In2AlAsN2 (space group Cm) by GGA-PBE => mixing energy relative to In2AlN3 and In2AlAs3 in the Cmc21 structure 170.2 meV per atom